First-principles data

compound & case & method & remark & average Bader charge on the bonded Si neighbours prior to recoil [e] \\
\hline
dimerized Si(100) (2×1) with a single F chemisorbed on every dimer atom & recoil ejection of F from the surface, PKA: outermost F with 1 F–Si bond to the surface, direction: outward normal, cell: 1.18 nm², temperature: 0 K & r²SCAN & Bader's method divides the host's own bonds unreliably & 0.82 \\